The (100) surface of In3Ga2AlP6 (C2) (12.0 Å film) was studied in SevenNet-l3i5 (machine-learned potential), where its surface energy σ equals 0.62 J/m2.